monoclinic Ag4 Ge1 Si1 Te6 in Cm, no. 8 was studied in vdW-DF2 (remark: doubtful: it includes the strain energy of another functional's geometry), where its Ag<sub>2</sub>GeTe<sub>3</sub>–Ag<sub>2</sub>SiTe<sub>3</sub> mixing energy (Imm2 endmembers as reference) equals -2.462 meV atom⁻¹.